Task: estimate the HSE06+BSE result for AlGa2N4Sc (space group P3m1) ((0001) in-plane biaxial strain of -3%).
Answer: n at 589 nm including e–h interaction 2.426

Task: estimate the r²SCAN result for InLuO7Si2 (space group C2).
Answer: K0 161 GPa

Task: estimate the WC result for Y6SnGeC2 (space group Fm-3m).
Answer: atomic volume 22.2 Å3/atom

Task: estimate the OFR2 result for ordered Sn0.5Ge1.5C (space group P3m1) (under biaxial strain of +1.6% in the (0001) plane, other dimensions fixed).
Answer: computed VBM–CBM gap 0.00 eV

Task: estimate the r²SCAN result for CSi6Sn3 (space group Imm2) (under biaxial strain of +3% in the (001) plane, other dimensions fixed) (remark: without LO-TO splitting).
Answer: highest Γ-point phonon frequency 444 cm⁻¹

Task: estimate the r²SCAN result for dititanium carbide (space group Pbcn).
Answer: electronic DOS in a window of about ±0.4 eV centered on the Fermi energy 0.727 states/eV per atom and E − E(Fd-3m) 61.53 meV per atom

Q: What does LDA give for ordered InP0.5Sb0.5 (space group R3m) (remark: without LO-TO splitting)?
A: The highest Γ-point phonon frequency is 314 cm⁻¹.

Task: estimate the PET-MAD-S 1.6+D3(BJ) (machine-learned potential) result for Hg4Po2SSe (space group I-4).
Answer: minimum optical phonon frequency ω_min at the Γ point (imaginary modes negative) 11.56 cm⁻¹